First-principles data

* WMoN2 (tungsten molybdenum nitride) [Imm2], (100) facet, slab thickness = 5.7 Å: LDA (remark: doubtful) N(E) within ~0.2 eV of E_F 0.376 states/eV per atom
* Pd (palladium) [Fm-3m]: GGA-PBE N(E) within ~0.2 eV of E_F 2.238 states/eV per atom, average band velocity magnitude at E_F 2.803 10⁵ m/s